Calculated properties

NbGaO4 in Pnc2, No. 30 by r²SCAN -> lattice constant a 4.921 Å, lattice constant b 4.661 Å, lattice constant c 5.584 Å, density 5.876 g/cm³, mean distance to the nearest neighbour 1.916 Å
Ni3Sb in Pm-3m, No. 221 by r²SCAN -> formation energy -0.11 eV per atom [expt.: Ni3Sb (δ, Pmmn): formation enthalpy -75.3 kJ/mol, or -0.195 eV/atom]
Zn13Fe in C2/m, No. 12 by LDA -> density of states within about 0.4 eV of the Fermi level 0.259 states/eV per atom
MnCs2F4 in I4/mmm, No. 139 by HSE06 (remark: not the ground state) -> mean electron effective mass 0.44 electron masses
C16H11N3 in P-1, No. 2, at 2 GPa by HSE06+D3 -> theoretical band gap 2.38 eV
NbLiCl6 in R-3, No. 148 by PBEsol -> density 2.797 g/cm³, mean distance to the nearest neighbour 2.378 Å, lattice constant a 6.191 Å, lattice constant c 16.77 Å, mean distance from the Cl site to its 2 nearest neighbours 2.455 Å
NiCo3Ir in Imm2, No. 44, +2% biaxial strain in the (010) plane, other dimensions held by HSE06 -> theoretical band gap 0.00 eV
AuAgK2Rb2P2 in Pm, No. 6, +1.5% biaxial strain in the (010) plane by PBEsol -> volume 29.3 Å³ per atom
Mg3CdS3Te in R3m, No. 160 by PBEsol -> bulk modulus 52 GPa
PbHgSTe in R3m, No. 160 by PBEsol (remark: doubtful: the gap is so narrow that the bands may be crossed or inverted) -> theoretical smallest direct gap 0.381 eV
Al3In4P5As2 in R3m, No. 160 by BLYP+D3 -> mean electron effective mass 0.10 electron masses
AlGaFe in Pmmm, No. 47 by PBEsol+SOC -> density of states within about 0.2 eV of the Fermi level 0.729 states/eV per atom, largest spin moment on one atom 0.002 μB
AlMo5 in Cmmm by HSE06 -> density of states within about 0.2 eV of the Fermi level 0.656 states/eV per atom
Cd8S5SeTe2 in P2/m, No. 10 by MACE-MPA-0 (machine-learned potential) (remark: without LO-TO splitting) -> highest zone-center phonon frequency 215 cm⁻¹
CdAt2 in I-42d by r²SCAN -> elastic constant C13 7.72 GPa, elastic constant C33 13.23 GPa, elastic constant C44 7.69 GPa, Poisson's ratio (Hill average) 0.267, longitudinal speed of sound in a polycrystal 1.484 km/s, transverse speed of sound in a polycrystal 0.837 km/s
Sn2PbCaTe4 in Imma, No. 74, Imma order with 62% unlike pairs by HSE06 -> formation energy -0.69 eV per atom
ScGeTaO6 in P4_2nm, No. 102 by OFR2 -> mean electron effective mass 1.07 electron masses
MgHfO3 in P4mm by r2SCAN+D3(BJ) -> formation energy -3.19 eV per atom
Cr2TiS6 in C2/m, No. 12, -1.5% uniaxial strain along [010] by PBEsol+DMFT -> largest lasting moment of a d shell in the paramagnet 2.492 μB, largest instantaneous moment of a d shell 2.907 μB
Na2Zn2GeSn in P-6m2, No. 187 by PBEsol -> formation energy -0.04 eV per atom
Mo4Cr2Nb3 in P-3m1, No. 164, on the lattice of Nb3W2Mo4 by r²SCAN -> mean distance to the nearest neighbour 2.733 Å, mean distance from the Cr site to its 14 nearest neighbours 2.949 Å
Ga3Pt4HfSr2 in P-4m2, No. 115 by r²SCAN -> formation energy -0.95 eV per atom
CuNi2Se6 in C2/m, No. 12, +2% uniaxial strain along [010], other dimensions held by r²SCAN (remark: doubtful: it relaxed to a cell whose proportions differ from the given one's by over 8%) -> density of states within about 0.2 eV of the Fermi level 0.444 states/eV per atom, energy relative to the unstrained cell 3.322 meV/atom, uniaxial stress, positive in tension 2.722 GPa
AgY2Mg in I-4m2, No. 119 by PET-OMAD-S (machine-learned potential) -> transverse speed of sound in a polycrystal 2.034 km/s, elastic Debye temperature 232.7 K